Computed values

1. free-standing (001) slab of tetragonal (P42/nmc) Hf0.5Zr0.5O2 with 6 cation layers, Miller indices referred to a 3.6 × 3.6 × 5.2 Å cell, alternating Hf and Zr planes, 1×2 supercell, clean surfaces: one-shot HSE06 on r²SCAN+rVV10 orbitals and geometries (remark: not checked against measurements) parent-crystal ΔE vs. bulk monoclinic (P21/c) 125.5 meV per cation